Simulation summary

Q: What does one-shot HSE06 on r2SCAN+rVV10 orbitals and geometries give for an unsupported 6-cation-layer Hf0.5Zr0.5O2 (001) slab cleaved from the tetragonal P42/nmc phase (Miller indices referred to a 3.6 × 3.6 × 5.2 Å cell, alternating Hf and Zr planes, 1 HCl adsorbed per 26 Å² cell on each surface) (remark: not checked against measurements; the film left that phase as it relaxed, and what it became depends on the search; the bare film is only metastable)?
A: The energy of adsorption on the initially bare film, per HCl (negative when energetically favoured) is -1.911 eV.